DFT results

| Crystal | System | Functional | Remark | Result |
|---|---|---|---|---|
| otherwise clean Si(001)-(2×1) surface whose top layer is Ge | reaction C3H7* → H* + C3H6(g) (β-hydride elimination; the group's β H atom goes to a surface Ge atom that is two bonds from its site) at the two atoms of one dimer (Ge-C3H7 and Ge-H), in-plane supercell area of 2.36 nm² | r2SCAN+rVV10 | - | transition-state shift in the cell's outward dipole with respect to the surface before the reaction step 0.43 e Å; q_Hirshfeld(reacting H) at the TS -0.06 e |
| Ge(110), with one H on each top Ge atom | etch step (*Ge)(*GeH)2Ge• + COF2(g) → (*Ge)(*GeH)2GeF + COF(g) (the dangling bond taking F from COF2), 1.36 nm² cell | r2SCAN+rVV10 | - | difference in outward supercell dipole between the transition state and the starting surface (TS minus surface) -0.35 e Å; Hirshfeld partial charge on the reacting germanium in the transition state 0.11 e; Hirshfeld partial charge on the reacting carbon in the transition state 0.23 e; Hirshfeld partial charge on the reacting fluorine in the transition state -0.12 e; dipole moment change Δμz per cell (z pointing out of the surface, after minus before the step, any volatile product removed) -0.14 e Å |
| Si(110), with one H on each top Si atom | reaction Si-H* + InMe3 → Si-InMe2* + CH4 (ligand exchange on a hydrogen-ended surface), 1.25 nm² cell | r2SCAN+rVV10 | - | transition-state shift in the cell's outward dipole with respect to the surface before the reaction step 0.36 e Å; q_Hirshfeld(reacting Si) at the TS -0.02 e; q_Hirshfeld(reacting H) at the TS -0.01 e; q_Hirshfeld(reacting In) at the TS 0.50 e; q_Hirshfeld(reacting C) at the TS -0.21 e; change in slab dipole per cell along the outward normal from before to after the step, once any volatile product has left 0.09 e Å |
| hydroxylated α-Al2O3(0001) with 15.3 bridging OH per nm² | reaction O-H* + (O)2TaCl3* → (O)3TaCl2* + HCl (later ligand exchange; following O-H* + TaCl5 → O-TaCl4* + HCl and then O-H* + O-TaCl4* → (O)2TaCl3* + HCl; the grafted Ta is bonded to two O and one OH of the surface), in-plane supercell area of 1.37 nm² | r2SCAN+rVV10 | - | change in slab dipole per cell along the outward normal from before to after the step, once any volatile product has left 0.02 e Å |
| bare In0.5Ga0.5As(110) slab | etch step *AsH + HBr(g) → Br (on 1 In) + *AsH-H (HBr splitting its H-Br bond; once the site has reacted with 1 HBr), simulation cell of 1.46 nm² | r2SCAN+rVV10 | the alloy is an ordered stand-in | difference in outward supercell dipole between the transition state and the starting surface (TS minus surface) -0.08 e Å; change in outward dipole moment per cell from the initial surface to the adsorbed products -0.20 e Å |
| H-terminated diamond(111) with a single H on every uppermost C atom | etch step F2(g) → 2 F (near the surface, with no covalent bond to it), with none of the surface's bonds parted, where those two aren't free atoms, but lie 2.0 Å apart as the molecule's anion (the first reaction of F2 near the C-C back bond of (*C)3CH), simulation cell of 0.88 nm² | r2SCAN+rVV10 | a state is metallic, and so sensitive to the k-mesh; the gas has taken charge in one state, which semilocal DFT tends to put too low | change in outward dipole moment per cell from the initial surface to the adsorbed products -1.44 e Å |
| bare GaAs(110) slab | etch step *GaCl + Cl2(g) → *GaCl-Cl + Cl (on 1 As), where Cl is shared with Ga (Cl2 splitting its Cl-Cl bond; once the site has reacted with 1 Cl2), simulation cell of 1.35 nm² | r2SCAN+rVV10 | the molecule first splits at other atoms; the saddle covers only a later part of the step | difference in outward supercell dipole between the transition state and the starting surface (TS minus surface) -0.07 e Å |